Simulation summary

With rev-vdW-DF2, we obtain for In1 N2 Sc1 (space group R-3m) a harmonic mean of the directional hole effective masses of 0.403 m_e.
Calculations on Zr4Nb2C3N3 (space group P-3m1) (+1.2% uniaxial strain along [11-20]) with DFT (PBEsol) yield a density of states N(E) averaged over approximately EF ± 0.4 eV of 0.298 states/eV per atom, an elastic strain energy of 2.195 meV/atom and an axial stress under uniaxial loading (tensile positive) of 4.930 GPa.